Calculated properties

formula	functional	remark	result
crystalline NbPt on amorphous Al2O3 with 2 O/nm² between them	r2SCAN with HSE06 band edges	a learned potential made the glass; doubtful	φBp 3.942 eV
largely disordered NiZr on top of a-Al2O3, interfacial oxygen 2 nm⁻²	r2SCAN with HSE06 band edges	a learned potential made the glass; doubtful	φBp 5.087 eV
crystalline Ti3ZrC4 on top of a-ZrO2, interfacial oxygen 4.5 nm⁻²	r2SCAN with HSE06 band edges	a learned potential made the glass; doubtful	φBp 4.328 eV
largely disordered IrZr on top of a-HfO2, interfacial oxygen 4.5 nm⁻²	r2SCAN with HSE06 band edges	a learned potential made the glass; doubtful	φBp 4.201 eV
largely disordered Au3Lu on amorphous HfO2 with 4.5 O/nm² between them	r2SCAN with HSE06 band edges	a learned potential made the glass; doubtful	φBp 3.367 eV
AuMn on amorphous SiO2	r2SCAN with HSE06 band edges	a learned potential made the glass; doubtful	φBp 4.663 eV
NbS2/single-layer PbI2 junction	r2SCAN+rVV10 with HSE06 band edges	this method failed a lab check: a barrier's change between two contacts, against spectra	φBp 0.675 eV
AlNi on top of a-Al2O3	r2SCAN with HSE06 band edges	a learned potential made the glass; doubtful	φBp 4.553 eV
largely disordered AuTl on top of a-ZrO2, interfacial oxygen 4.5 nm⁻²	r2SCAN with HSE06 band edges	a learned potential made the glass; doubtful	φBp 2.692 eV
crystalline NbTiC2 on amorphous ZrO2 with 4.5 O/nm² between them	r2SCAN with HSE06 band edges	a learned potential made the glass; doubtful	φBp 4.188 eV
amorphous Al0.8Zr0.2O1.37N0.15 on GaN	r2SCAN with hybrid band edges	a learned potential made the glass	hole barrier height 0.868 eV
amorphous Ti0.8Y0.2O1.9 on GaN	r2SCAN with hybrid band edges	a learned potential made the glass	hole barrier height 0.901 eV
Ir3Al on top of a-HfO2	r2SCAN with HSE06 band edges	a learned potential made the glass; doubtful	φBp 3.441 eV
largely disordered RuZr on top of a-HfO2, interfacial oxygen 7 nm⁻²	r2SCAN with HSE06 band edges	a learned potential made the glass; doubtful	φBp 4.281 eV
crystalline Tc3Mo on amorphous Al2O3 with 7 O/nm² between them	r2SCAN with HSE06 band edges	a learned potential made the glass; doubtful	φBp 3.332 eV
Pd3Y on amorphous HfO2	r2SCAN with HSE06 band edges	a learned potential made the glass; doubtful	φBp 3.994 eV